Calculated properties

## Ga4AlSb5 [R3m]
SevenNet-l3i5+D3(BJ) (machine-learned potential) results
elastic constant C44: 14.73 GPa

## PtPdSi2 [Pmc21, no. 26]
PET-OMat-S (machine-learned potential) results
volume: 15.2 Å³ per atom

## Sc2Ni2SnTe [R3m], neutral Sn-on-Te antisite, 24-atom cell, from the pure elements
PBEsol results
defect formation energy: 0.75 eV

## Si5C2Ge3 [Cm, no. 8], Sb-for-Si substitution (site 3 of 5), 1 in every 15 substituted
PBE results
lattice constant a: 6.269 Å
lattice constant b: 3.619 Å
lattice constant c: 15.32 Å
mean distance from the doped site to its 4 nearest neighbours: 2.572 Å
change in volume per atom: 2.021 %

## LiAlS2 [P3m1], (11-20) surface, 5.6 Å film
PET-MAD-S 1.6 (machine-learned potential) results
surface energy: 0.40 J/m²

## MoTaS4 [P-6m2, no. 187], neutral H in an interstitial position, 24-atom simulation cell, with respect to the elemental phases
vdW-DF-C09 results
remark: doubtful: it includes the strain energy of another functional's geometry
defect formation energy: 0.05 eV

## ZrTi3Si4 [Pm, no. 6], Sc-for-Zr substitution, biaxially strained by -2.4% in the ordered crystal's own (100) plane, 1 out of 4
LDA results
remark: doubtful: it includes the strain energy of another functional's geometry
substitution energy: 0.22 eV

## Ge2N2O (110) [Cmc21, no. 36], 19.7 Å slab
LDA results
ionization potential: 6.73 eV

## WMoSe4 [C2/m, no. 12], isolated sheet, 1 ML
LDA results
electron affinity: 4.08 eV

## Bi4O4TeSe [Cmmm, no. 65]
PBEsol results
bulk modulus: 83 GPa

## alpha-CsHF2 (100), 9.2 Å slab
r²SCAN results
ionization potential: 7.87 eV

## NiSi2 [Fm-3m], (110) surface, 5.7 Å film
PBEsol results
mean distance to the nearest neighbour: 2.317 Å
distance between the film's outermost nuclei: 3.928 Å
shortest distance between two atoms: 2.289 Å

## Co2Pd3PtNi2 [Amm2]
PET-OMat-S (machine-learned potential) results
transverse speed of sound in a polycrystal: 2.613 km/s
elastic Debye temperature: 366.6 K

## CuC2N2S2, Li-for-Cu substitution in a sheet, 1 in every 5 substituted
r²SCAN results
work function: 6.06 eV

## rhombohedral Sb [R-3m], (0001) surface, 3.7 Å film
CHGNet 0.3.0 (machine-learned potential) results
surface energy: 0.17 J/m²

## IrPt3Si4 [Pm, no. 6], Mn-for-Ir substitution, 1 in every 4 substituted
PBE results
density of states within about 0.4 eV of the Fermi level: 0.247 states/eV per atom
spin polarisation near the Fermi level: -4.49 %
net spin moment of the cell: 1.018 μB
largest spin moment on one atom: 1.065 μB